HgLi2S2Se2Sn [Fmm2]
functional: r2SCAN
shear modulus (VRH average): 15.40 GPa
VRH-averaged elastic modulus E: 40.59 GPa
Voigt-Reuss-Hill Poisson ratio ν_VRH: 0.318
aggregate compressional wave velocity VP: 3.499 km s⁻¹
speed of sound (shear waves, polycrystal): 1.808 km s⁻¹

monoclinic LaNbO4
functional: PET-OMat-S (machine-learned potential)
remark: doubtful: the cell is unstable against strain in DFT
shear modulus (VRH average): 27.86 GPa
VRH-averaged elastic modulus E: 77.04 GPa
Voigt-Reuss-Hill Poisson ratio ν_VRH: 0.383
aggregate compressional wave velocity VP: 5.095 km s⁻¹
speed of sound (shear waves, polycrystal): 2.222 km s⁻¹
θD^el: 306.3 K

ordered PbSe0.5S1.5 [Pma2]
functional: PET-MAD-S 1.6 (machine-learned potential)
shear modulus (VRH average): 23.81 GPa
VRH-averaged elastic modulus E: 61.69 GPa
maximum zone-centre phonon frequency ω_max of the modelled cell: 453.4 cm-1
energy relative to the Fmm2 ordering: -0.910 meV atom⁻¹
Voigt-Reuss-Hill Poisson ratio ν_VRH: 0.295
aggregate compressional wave velocity VP: 3.532 km s⁻¹

Pt [Fm-3m]
functional: CHGNet 0.3.0 (machine-learned potential)
shear modulus (VRH average): 27.40 GPa
VRH-averaged elastic modulus E: 79.15 GPa
elastic stiffness coefficient c11: 256.3 GPa
elastic stiffness coefficient c12: 226.6 GPa
elastic stiffness coefficient c44: 41.22 GPa
Voigt-Reuss-Hill Poisson ratio ν_VRH: 0.444
expt.: shear modulus = 61 GPa (fcc), Young's modulus = 168 GPa (isotropic), C11 = 346.7 GPa (cubic, single crystal), C12 = 251 GPa (cubic, single crystal, 298 K), C44 = 76.5 GPa (fcc), Poisson's ratio = 0.38 (fcc)

SnTi3 [Pm-3m]
functional: PET-OMat-S (machine-learned potential)
shear modulus (VRH average): 26.34 GPa
VRH-averaged elastic modulus E: 72.31 GPa
elastic stiffness coefficient c11: 101.7 GPa
elastic stiffness coefficient c12: 90.90 GPa
elastic stiffness coefficient c44: 64.16 GPa
Voigt-Reuss-Hill Poisson ratio ν_VRH: 0.372

MgNa2S4Sn [I-4]
functional: PET-OMat-S (machine-learned potential)
remark: doubtful: it relaxed to a cell whose proportions differ from the given one's by over 8%
shear modulus (VRH average): 9.13 GPa
VRH-averaged elastic modulus E: 24.74 GPa
elastic stiffness coefficient c11: 51.49 GPa
elastic stiffness coefficient c12: 24.74 GPa
elastic stiffness coefficient c13: 27.14 GPa
elastic stiffness coefficient c33: 25.47 GPa

Hg2MgPb3Te6 [Cmmm]
functional: MACE-MPA-0 (machine-learned potential)
shear modulus (VRH average): 15.70 GPa
VRH-averaged elastic modulus E: 41.21 GPa
Voigt-Reuss-Hill Poisson ratio ν_VRH: 0.312
aggregate compressional wave velocity VP: 2.724 km s⁻¹
speed of sound (shear waves, polycrystal): 1.423 km s⁻¹
θD^el: 148.7 K

NaPdSb [P63/mmc]
functional: PET-OMat-S (machine-learned potential)
shear modulus (VRH average): 23.29 GPa
VRH-averaged elastic modulus E: 62.35 GPa
elastic stiffness coefficient c11: 118.0 GPa
elastic stiffness coefficient c12: 53.88 GPa
elastic stiffness coefficient c13: 44.58 GPa
elastic stiffness coefficient c33: 75.51 GPa

As2CuZr2 [P63/mmc]
functional: PET-OMat-S (machine-learned potential)
shear modulus (VRH average): 51.16 GPa
VRH-averaged elastic modulus E: 134.4 GPa
elastic stiffness coefficient c11: 191.2 GPa
elastic stiffness coefficient c12: 102.1 GPa
elastic stiffness coefficient c13: 91.93 GPa
elastic stiffness coefficient c33: 141.5 GPa

B2Fe3In2 [Cmmm]
functional: MACE-MPA-0 (machine-learned potential)
shear modulus (VRH average): 66.46 GPa
VRH-averaged elastic modulus E: 168.5 GPa
Voigt-Reuss-Hill Poisson ratio ν_VRH: 0.268
aggregate compressional wave velocity VP: 5.067 km s⁻¹
speed of sound (shear waves, polycrystal): 2.854 km s⁻¹
θD^el: 410.9 K

BaCa2Si4SrZn4 [C2/m]
functional: PET-MAD-S 1.6 (machine-learned potential)
shear modulus (VRH average): 41.28 GPa
VRH-averaged elastic modulus E: 98.30 GPa
Voigt-Reuss-Hill Poisson ratio ν_VRH: 0.191
aggregate compressional wave velocity VP: 5.159 km s⁻¹
speed of sound (shear waves, polycrystal): 3.189 km s⁻¹
θD^el: 367.4 K

AsCa2Cs2P [P4mm], in the Cs2Sr2PAs lattice
functional: r2SCAN
shear modulus (VRH average): 9.41 GPa
VRH-averaged elastic modulus E: 22.86 GPa
elastic stiffness coefficient c11: 36.28 GPa
elastic stiffness coefficient c12: -0.60 GPa
elastic stiffness coefficient c13: 7.20 GPa

Ga3Y2 [Cmcm]
functional: PET-OMat-S (machine-learned potential)
shear modulus (VRH average): 44.33 GPa
VRH-averaged elastic modulus E: 109.0 GPa
Voigt-Reuss-Hill Poisson ratio ν_VRH: 0.230
aggregate compressional wave velocity VP: 4.699 km s⁻¹
speed of sound (shear waves, polycrystal): 2.784 km s⁻¹
θD^el: 325.3 K

C14H20AuF12N2O2 [P2/c]
functional: SevenNet-l3i5+D3(BJ) (machine-learned potential)
shear modulus (VRH average): 4.55 GPa
VRH-averaged elastic modulus E: 11.26 GPa
Voigt-Reuss-Hill Poisson ratio ν_VRH: 0.237

KLuTe2 [R-3m], in the KGdTe2 lattice
functional: PBEsol
shear modulus (VRH average): 17.27 GPa
VRH-averaged elastic modulus E: 42.06 GPa
elastic stiffness coefficient c11: 52.66 GPa
elastic stiffness coefficient c12: 11.65 GPa
elastic stiffness coefficient c13: 13.62 GPa

AlHfTa [P63/mmc], in the TiTaAl lattice
functional: PET-OMAD-S (machine-learned potential)
shear modulus (VRH average): 81.33 GPa
VRH-averaged elastic modulus E: 213.7 GPa
elastic stiffness coefficient c11: 318.7 GPa
elastic stiffness coefficient c12: 181.9 GPa
elastic stiffness coefficient c13: 77.50 GPa
elastic stiffness coefficient c33: 410.5 GPa

La3Mg4Y [P4/mmm], in the Sr3Mg4Y lattice
functional: SevenNet-l3i5 (machine-learned potential)
shear modulus (VRH average): 7.33 GPa
VRH-averaged elastic modulus E: 20.02 GPa
elastic stiffness coefficient c11: 28.29 GPa
elastic stiffness coefficient c12: 22.80 GPa
elastic stiffness coefficient c13: 22.98 GPa
elastic stiffness coefficient c33: 28.88 GPa

CdTe [R3m]
functional: LDA
shear modulus (VRH average): 14.97 GPa
VRH-averaged elastic modulus E: 40.44 GPa
elastic stiffness coefficient c11: 66.44 GPa
elastic stiffness coefficient c12: 36.88 GPa
elastic stiffness coefficient c13: 30.71 GPa
expt.: CdTe (F-43m): shear modulus = 14 GPa (polycrystal, 298 K); CdTe (cubic, F-43m): Young's modulus = 36.52 GPa

Al5As4Ga3N4 [R3m]
functional: PET-MAD-S 1.6 (machine-learned potential)
shear modulus (VRH average): 53.89 GPa
VRH-averaged elastic modulus E: 138.1 GPa
elastic stiffness coefficient c11: 167.9 GPa
elastic stiffness coefficient c12: 58.39 GPa
elastic stiffness coefficient c13: 66.75 GPa
elastic stiffness coefficient c33: 245.5 GPa

As5BGaIn3 [R3m]
functional: PET-OMat-S (machine-learned potential)
shear modulus (VRH average): 25.67 GPa
VRH-averaged elastic modulus E: 66.93 GPa
elastic stiffness coefficient c11: 84.16 GPa
elastic stiffness coefficient c12: 42.32 GPa
elastic stiffness coefficient c13: 35.10 GPa
elastic stiffness coefficient c33: 122.2 GPa

W2Nb3C5 [R-3m]
functional: PET-OMAD-S (machine-learned potential)
shear modulus (VRH average): 132.2 GPa
VRH-averaged elastic modulus E: 346.2 GPa
elastic stiffness coefficient c11: 471.5 GPa
elastic stiffness coefficient c12: 201.6 GPa
elastic stiffness coefficient c13: 237.5 GPa
elastic stiffness coefficient c33: 430.6 GPa

Ag2CdSSnTe3 [Cc]
functional: r2SCAN
shear modulus (VRH average): 13.21 GPa
VRH-averaged elastic modulus E: 35.89 GPa
Voigt-Reuss-Hill Poisson ratio ν_VRH: 0.358
aggregate compressional wave velocity VP: 3.235 km s⁻¹
speed of sound (shear waves, polycrystal): 1.522 km s⁻¹

Mg4Se5TeZn2 [P3m1]
functional: PET-MAD-S 1.6 (machine-learned potential)
shear modulus (VRH average): 19.03 GPa
VRH-averaged elastic modulus E: 50.40 GPa
elastic stiffness coefficient c11: 74.59 GPa
elastic stiffness coefficient c12: 35.12 GPa
elastic stiffness coefficient c13: 30.94 GPa
elastic stiffness coefficient c33: 88.25 GPa

Li2RaSe4Si [I-42m]
functional: PET-MAD-S 1.6 (machine-learned potential)
shear modulus (VRH average): 16.25 GPa
VRH-averaged elastic modulus E: 43.09 GPa
elastic stiffness coefficient c11: 59.65 GPa
elastic stiffness coefficient c12: 31.85 GPa
elastic stiffness coefficient c13: 32.95 GPa
elastic stiffness coefficient c33: 56.98 GPa